DFT results

Calculations on wurtzite LiF (#186) with r²SCAN yield a reduction limit against Li of 0.00 V, a capacity for Li of the first step of oxidation of 1033 mAh/g and a capacity for Li of the first step of reduction of 0 mAh/g.